Calculated properties

BaWNF5 [Cm] was studied in HSE06 (remark: without LO-TO splitting), where its highest zone-center phonon frequency equals 1127 cm⁻¹. Within r2SCAN, ordered PbTe0.2S0.8 [I4/m] is found to have a formation energy of -0.60 eV per atom. NaGdMnTiO6 [Pc] was studied in HSE06, where its calculated least direct gap equals 3.18 eV and its calculated band gap with spin-orbit coupling equals 3.14 eV. Within HSE06, CuBeO2 [P42/mmc] (temperature: 300) (remark: without scattering by spins) is found to have a lattice thermal conductivity in its best direction at 300 K by the Boltzmann equation in HSE06 of 84.75 W/(m K), a mean lattice thermal conductivity with one isotope of each element at 300 K by the Boltzmann equation in HSE06 of 74.51 W/(m K), a lattice thermal conductivity along a at 300 K by the Boltzmann equation in HSE06 of 84.75 W/(m K), a lattice thermal conductivity along b at 300 K by the Boltzmann equation in HSE06 of 84.75 W/(m K) and a lattice thermal conductivity along c at 300 K by the Boltzmann equation in HSE06 of 43.13 W/(m K). Within r2SCAN, W4Fe5B6 [P4/mbm] is found to have a net magnetic moment of 0.51 μB per atom. Sr2CaAs2 [I-42d] was studied in r²SCAN+rVV10, where its density equals 4.01 g/cm³, its energy above competing phases equals 44 meV/atom and its cohesive energy equals 3.78 eV/atom. Li2PdH2 [I4/mmm] was studied in r2SCAN, where its volume equals 9.8 Å³ per atom. Zr3TaN4 [Pm-3m] was studied in r2SCAN, where its density equals 9.09 g/cm³, its energy above competing phases equals 121 meV/atom, its cohesive energy equals 7.21 eV/atom and its states at Fermi level equals 0.36 per eV per atom. Within r2SCAN, the (211) surface of TiGe2O6 [P42/mnm] is found to have a surface energy of 1.03 J/m². Within HSE06, Cd2OTe [I-42d] is found to have a calculated band gap of 0.48 eV. YIn5N6 [P31m] was studied in r2SCAN, where its calculated band gap equals 0.80 eV. Within r2SCAN, the (021) face of C49 TiSi2 is found to have a surface energy of 1.63 J/m². Within derived from AMSET without the carriers' screening of phonons (r²SCAN's bands fitted to HSE06's, with spin-orbit coupling), and from the phonons' Boltzmann equation (r²SCAN), BaSnS3 [Pnma] (temperature: 300) is found to have a peak figure of merit with holes at 900 K for the lattice scaled from 300 K of 0.38. chalcopyrite MgSiN2 (temperature: 300, grain: 20) was studied in r²SCAN+rVV10, where its lattice thermal conductivity in its best direction at 300 K by the Boltzmann equation in r2SCAN equals 67.19 W/(m K), its mean lattice thermal conductivity with one isotope of each element at 300 K by the Boltzmann equation in r2SCAN equals 69.11 W/(m K), its share of the heat-carrying phonons' scattering that is by four-phonon collisions at 300 K by the Boltzmann equation in r2SCAN equals 2.0 %, its free path beyond which half of the heat is carried at 300 K by the Boltzmann equation in r2SCAN equals 125.6 nm, its lattice thermal conductivity along a at 300 K by the Boltzmann equation in r2SCAN equals 67.19 W/(m K) and its lattice thermal conductivity along b at 300 K by the Boltzmann equation in r2SCAN equals 67.19 W/(m K). Experiment gives MgSiN2 (Pna21) a thermal conductivity of 23 W/(m K) (ceramic, 300 K). Within Boltzmann equation in r²SCAN+U+rVV10, NiGaAlO4 [Imma] is found to have a share of the lattice thermal conductivity that is tunnelling between modes at 300 K by the Boltzmann equation in r2SCAN+U of 2.15 % and a mean width of the phonons, as a share of their frequency, at 300 K by the Boltzmann equation in r2SCAN+U of 0.82 %. Within HSE06, PON [Cc] is found to have a calculated least direct gap of 7.30 eV.